First-principles data

formula; space group; system; method; remark; result
NbW₃CN₃; Cm, monoclinic; -; PET-OMAD-S (machine-learned potential); -; lowest ω_opt(Γ) (< 0 if imaginary) 52.39 cm^-1
PrY; R-3m, rhombohedral; -; PET-OMat-S (machine-learned potential); "not the ground state; without LO-TO splitting"; top zone-centre optical mode 103 cm^-1
ZnGeO3; C2/c; +3.6% uniaxial strain along [001], other dimensions held; PBE+D3(BJ); -; effective mass of electrons 0.28 m₀
w-BN; -; -; DFT (r2SCAN); doubtful: it includes the strain energy of another functional's geometry; energy per atom referenced to the P63/mmc structure 90.11 meV/atom
ordered Zr₀.₅Ti₀.₅SnS₄; C2/m, monoclinic; biaxial ε∥ = -3.6%, (001) plane; BLYP; doubtful: the gap is so narrow that the bands may be crossed or inverted; calculated minimum direct band gap 0.074 eV
In₃AuSn; Cm, monoclinic; biaxial ε∥ = +1.2%, (001) plane; DFT (PBEsol); -; "density of electronic states g(E) within roughly 0.2 eV on either side of the Fermi level 0.380 states/eV per atom; mean in-plane normal stress in the tension-positive convention 1.148 GPa"
ordered PbS₀.₇₅Se₀.₂₅; R-3m, rhombohedral; pressurized to 6 GPa; MACE-MPA-0 (machine-learned potential); -; volume 25 Å^3/atom
BiSbSe3; Cm; -; PBE+D3(BJ); -; volume 27 Å^3/atom
Nb₂C; P-3m1, trigonal; pressurized to 6 GPa; LAK; -; volume 14 Å^3/atom
ordered Ge₀.₃₇₅Si₀.₆₂₅; Amm2, orthorhombic; -2.4% strain along [010], no Poisson relaxation; DFT-LDA; -; "strain energy 6.889 meV/atom; σ (uniaxial, tension positive) -4.500 GPa"
ordered Mg₀.₂₅Cd₀.₂₅Zn₀.₅O; Amm2, orthorhombic; +0.75% [010] uniaxial strain; PBE+D4; -; "hole effective mass (harmonic mean over directions) 0.501 m₀; strain energy 0.222 meV/atom; σ (uniaxial, tension positive) 0.687 GPa"
TiCo4Al; F-43m; -; EAM (force field); -; volume 13 Å^3/atom